Computed values

Task: estimate the optB88-vdW//r2SCAN+rVV10 result for the reaction [C5HF6O2]* + HfCl4 → Cl* + [C5HF6O2]HfCl3 at a full inhibitor layer of hexafluoroacetylacetone (enol) (bound by Hhfac + NH2* → C5HO2F6* + NH3; 1.7 per nm²), less one molecule per cell, on a-Si3N4 with 4.3 NH2/nm² and 4.3 NH/nm² (supercell area of 1.16 nm²) (remark: not checked against measurements; from a constrained structure, not a true saddle; its edge-sharing tetrahedra may be unusually reactive; one patch of a glass that a learned potential made; other bonds change too; the slab has a lower form).
Answer: transition-state energy (relative to the separated reactants) 0.30 eV and activation barrier (from the adsorbed state) 2.12 eV

Task: estimate the r2SCAN+rVV10 result for the reaction H* + H* → H2(g) (recombinative desorption) at the two atoms of one dimer (Si-H and Si-H) on chlorine-passivated (2×1) reconstruction of the silicon (001) surface, outside the reaction site (surface supercell of 2.36 nm²) (remark: this method missed its lab check on barriers).
Answer: activation barrier 2.67 eV and reverse barrier (from the adsorbed products) 0.47 eV